amorphous InGaZnO4 of low density (5.24 g/cm³), In atom (bonded to 5 O; 3.65 Å from the defect) at an O vacancy holding two H (charge 0; as two H on metals; the missing O was bonded to 2 Ga and 2 Zn; nearest metals Ga at 1.8 Å, Zn at 2.1 Å, Ga at 2.7 Å, Zn at 2.7 Å and Zn at 3.6 Å); DFT (r2SCAN) (remark: such values missed their lab check, which had only other elements; a learned potential made the glass; includes a lasting rearrangement of the glass); quadrupole coupling constant C_Q of ¹¹⁵In: 172 MHz; EFG asymmetry parameter η: 0.74
α-cristobalite SiO₂(101) surface with a single-silanol density of 4.9 nm⁻², reaction O-SiMe3* + SiH2Cl2 → O-SiH2Cl* + SiMe3Cl (inhibitor's displacement; following O-H* + SiMe3(NMe2) → O-SiMe3* + HNMe2; the grafted Si is bonded to one O of the surface), cell cross-section 1.63 nm² parallel to the surface; RPBE//r2SCAN+rVV10 (remark: not checked against measurements; other bonds change too); ΔE_rxn from the separated reactants to the separated products: 0.05 eV; reaction energy ΔE, separated reactants → adsorbed products (before desorption): 0.32 eV; ΔE_des of the gaseous product: -0.27 eV